amorphous InGaZnO4, Zn atom (bonded to 4 O; 3.94 Å from the defect) at interstitial H (charge -1; as H on metal; nearest metals In at 1.8 Å, Zn at 2.0 Å, In at 2.2 Å, In at 2.7 Å and Zn at 2.8 Å) by r²SCAN (remark: not checked against measurements; a learned potential made the glass; usually not the lowest form at this charge; without the cell's charged background, about 0.2 eV higher per unit of positive charge; with the core hole its sign may differ) => initial-state ΔBE(Zn 1s) vs. the Zn mean in the defect-free film 0.06 eV, initial-state Zn 1s core-level binding energy shift relative to the same atom in the defect-free structure -0.04 eV